Computed values

Q: What does r2SCAN+SOC give for the (100) face of AlRu2La2 (space group Immm, no. 71) (4.0 Å thick)?
A: The density of states N(E) averaged over approximately EF ± 0.2 eV is 0.724 states/eV per atom.

Task: estimate the HSE06 hybrid DFT result for PdY2Ge (space group P21/m, no. 11).
Answer: density of states N(E) averaged over approximately EF ± 0.2 eV 0.157 states/eV per atom